## CdSiPSb in I212121
WC results
remark: doubtful: it includes the strain energy of another functional's geometry
formation energy per atom: -0.01 eV per atom

## RuIr3Ga4 in No. 229
DFT (r2SCAN) results
DOS near EF (about ±0.4 eV): 0.178 states/eV per atom
G_VRH: 99.33 GPa
Hill-averaged Young's modulus: 262.6 GPa
maximum zone-centre vibrational frequency of the computational cell: 250.6 cm^-1
formation energy referenced to the Pm-3m phases of IrGa and RuGa: -67.35 meV per atom
νH: 0.322